First-principles data

With SCAN, we obtain for Cd1 Mg1 S2 (space group P-4m2, No. 115) an energy of mixing from CdS and MgS in the F-43m structure of -0.059 meV/atom.